compound	system	functional	remark	ΔE_ads for the molecularly adsorbed state (negative = stable) [eV]
clean (0001) surface of ruthenium	tetrakis(tert-butoxo)hafnium adsorbed on a full inhibitor layer of acetylacetone (enol) (bound by Hacac → C5H7O2* + ½ H2; 2.5 per nm²), less one molecule per cell,, 1.57 nm² cell	optB88-vdW//r²SCAN+rVV10	not checked against measurements	-1.53